Simulation summary

Formula  Space group  Case  Method  Remark  Result
orthorhombic Pt5NiGeSi2(010) slab  Amm2  slab thickness = 5.8 Å  BEEF-vdW  doubtful: it includes the strain energy of another functional's geometry  specific surface energy 1.56 J/m²
orthorhombic Ba2Au3Cu  Fmmm  neutral Cu_Au (site 1 of 2), pure-element reservoirs, 36-atom supercell  DFT-PBEsol  -  defect formation energy 1.07 eV
Y2AuZn  P4/mmm  neutral Au-on-Zn antisite, 32-atom cell  DFT-r2SCAN  -  DOS near EF (about ±0.4 eV) 0.603 states/eV per atom
tetragonal Sr2PdAu5Ga2  P4mm  -  DFT-PBEsol  doubtful: the cell and its end members may not have kept one structure  energy relative to the composition-weighted average of SrAu3Ga and SrPd3Ga in their P4/nmm forms 2.102 meV per atom
rhombohedral BaTiO3  -  Cr_Ti, 11.1% Cr substitution  r2SCAN+rVV10  -  total magnetization of the cell 2 μ_B; largest single-site spin moment (m_max) 1.794 μ_B
orthorhombic GeO2(010) slab  Pna21  slab thickness = 10.8 Å  HSEsol  -  E_vac − E_CBM 5.17 eV
hexagonal TeAsCl  P63mc  free-standing 2D crystal, 1L  r2SCAN+D3(BJ)  -  CBM effective mass 0.17 m_0
Sr2Zn2GeSn  P-6m2  (11-20) surface, 6.7 Å film  DFT-PBEsol  -  electron work function 3.81 eV
monoclinic Bi4Sb2Se4Te5  Cm  free-standing 2D crystal, 2L  TASK  doubtful  E_vac − E_CBM 4.03 eV
tetragonal Y2IrIn(110) slab  P4/mmm  slab thickness = 4.9 Å  DFT-HSE06  -  electron work function 3.32 eV
Ti3Al7  C2/m  -  MACE-MPA-0 (machine-learned potential)  -  formation energy -0.41 eV/atom
tetragonal CoPt2Cu  P4/mmm  -  EAM (force field)  -  arithmetic mean of the Voigt and Reuss shear moduli 59.68 GPa; Young's modulus (Voigt–Reuss–Hill average) 163.8 GPa; c11 311.5 GPa; c12 147.7 GPa; c13 193.1 GPa; c33 239.4 GPa
La12In3Al  P4/mmm  Ca substituting for La (site 3 of 5), 1 in 24  DFT-r2SCAN  -  DOS near EF (about ±0.4 eV) 1.142 states/eV per atom
monoclinic Na5RuO4  C2/m  -  DFT-PBEsol  doubtful  direction-averaged hole mass mh (harmonic mean) 2.309 m_0
monoclinic BaWO4  C2/c  Sb_W, substituted fraction x = 1/4  DFT-HSE06  -  calculated largest energy gap near the Fermi level 4.558 eV; calculated energy gap between occupied and unoccupied states 0.366 eV; total magnetization of the cell 1 μ_B; largest single-site spin moment (m_max) 0.216 μ_B
scheelite-type CaMoO4  I41/a  Hf substituting for Ca, 1 in 4  r2SCAN+rVV10  -  total magnetization of the cell 2 μ_B